Within r2SCAN+rVV10, Li2O6TeW [P31c] is found to have a net moment of 0.00 μB per atom.
Within DFT-PBEsol, Ir2GeSi [P21/m] is found to have a net moment of 0.00 μB per atom.
Within DFT-PBEsol, SbTa2Ti3 [P4/mmm] is found to have a net moment of 0.00 μB per atom.
BiTeTh [Cmcm] was studied in r2SCAN+rVV10, where its net moment equals 0.00 μB per atom.
Within DFT (r2SCAN), Ba2Ni2S [P6_3/mmc] is found to have a net moment of 0.00 μB per atom.
SeBr4 (selenium tetrabromide) [I-42m] was studied in r2SCAN+D4, where its net moment equals 0.00 μB per atom.
Within r2SCAN+rVV10, CNO3Ta [P4mm] is found to have a net moment of 0.00 μB per atom.
BBeIr2Lu [P4/mmm] was studied in DFT (r2SCAN), where its net moment equals 0.00 μB per atom.
Within DFT-PBE, CMo2Ti [I4/mmm] is found to have a net moment of 0.00 μB per atom.
NiSiW [P3m1] was studied in DFT (r2SCAN) (remark: the magnetic order is undecided), where its net moment equals 0.13 μB per atom.
F3RbTeTh [P3m1] was studied in DFT (r2SCAN), where its net moment equals 0.00 μB per atom.
Within r2SCAN+rVV10, F4HN [P2_1] is found to have a net moment of 0.00 μB per atom.